r2SCAN meta-GGA predicts that the (110) surface of Pd2Se (C2/c) (ending in Se over Pd) has a direction-averaged surface stress (tensile positive) of 1.9 N/m. r2SCAN meta-GGA gives the (101̄1) surface plane of Ba₂H₃I (P3̄m1) (top layer a half layer of H, then H and Ba₂I) a direction-averaged surface stress (tensile positive) of 0.1 N/m.